DFT results

DFT-PBEsol gives Ba2MgSb2 in Cmc21 an energy of formation of -1.0 eV/atom.

MACE-MPA-0 (machine-learned potential) predicts that CaTi2Se5 in C2 (remark: doubtful: it relaxed to a cell whose proportions differ from the given one's by over 8%) has an energy of formation of -1.1 eV/atom.

DFT-HSE06 predicts that HfRuIrGa in F-43m (remark: doubtful: it includes the strain energy of another functional's geometry) has an energy of formation of -1.1 eV/atom.

DFT-HSE06 gives BaCuF4 in P4/mbm an energy of formation of -3.0 eV/atom.

DFT-HSE06 predicts that IrCu in P4mm has an energy of formation of 0.2 eV/atom.

DFT-HSE06 gives Ga6Si5 in R-3c an energy of formation of 0.1 eV/atom.

Experimentally, Mg2Si (cubic, Fm-3m) has a formation enthalpy of -63.59 kJ/mol, or -0.2197 eV/atom. DFT-PBEsol gives dimagnesium silicide in P4/nmm an energy of formation of -0.1 eV/atom.

r2SCAN+SOC predicts that Ga3AlP2Sb2 in R3m has an energy of formation of -0.3 eV/atom.

DFT (LDA) gives RuNi2Cu in P-6m2 (remark: doubtful: it includes the strain energy of another functional's geometry) an energy of formation of 0.1 eV/atom.

DFT-HSE06 gives AgGaSe2O8 in C2/m an energy of formation of -0.8 eV/atom.

LAK gives CaHgO2 in P63/mmc an energy of formation of -1.9 eV/atom.

DFT-PBEsol predicts that MgScCuSn in F-43m has an energy of formation of -0.3 eV/atom.

DFT-HSE06 predicts that ZrTiSe4 in P-1 has an energy of formation of -1.3 eV/atom.

As measured, Bi2Se2Te (R-3m) has a formation enthalpy of -128 kJ/mol. DFT (LDA) gives Bi2Se2Te in Immm an energy of formation of -0.1 eV/atom.

DFT-HSE06 predicts that Ba2Ag2SeTeBr2 in P4mm has an energy of formation of -1.5 eV/atom.

DFT-PBEsol predicts that RbLiHgF6 in P312 has an energy of formation of -1.8 eV/atom.